First-principles data

Crystal & Space group & Theory & Result \\
\hline
monoclinic LaS$_2$ & - & HSE06 + spin-orbit coupling & ratio of electrical conductivity to relaxation time at 600 K without doping 1.7e-05 ×10¹⁸ per Ω m s \\
Ti5Co4Au & P4/mmm & DFT-r2SCAN & electric field gradient V$_{zz}$ at Au -13.2 ×10²¹ V/m²; η of the EFG at Au 0.00; Au quadrupolar coupling magnitude 174 MHz; highest Au NQR frequency 87.1 MHz \\